clean (0001) facet of Ru, reaction AlEt3 → AlEt2* + Et* (AlEt3 = triethylaluminium) at a full inhibitor layer of (dimethylamino)trimethylsilane (bound by SiMe3(NMe2) → SiC5H14N* + ½ H2; 1.9 per nm²), less one molecule per cell,, in-plane cell area 1.57 nm²; r2SCAN+rVV10; Bader charge of the reacting Ru atom at the transition state: 0.07 e; Bader charge of the reacting Al atom at the transition state: 2.07 e; Bader charge of the reacting C atom at the transition state: -0.24 e